{"compound": "rearranged form of bare monoclinic HfO2(001), then modified (O replaced by 2 Cl: 2.8 per nm²)", "system": "recoil ejection of HfCl2 from the surface, kick along the outward normal to the group HfCl2 as a whole with ligands that it shared with its neighbours, which has 3 Hf-O and 2 Cl-Hf bonds to the surface and whose Hf lies 2.27 Å below the highest atom, 1.06 nm² cell at 0 K", "method": "PBEsol on r2SCAN geometries", "remark": "not checked against measurements", "energy to remove a neutral HfCl2 fragment to infinity without any relaxation [eV]": 15.08}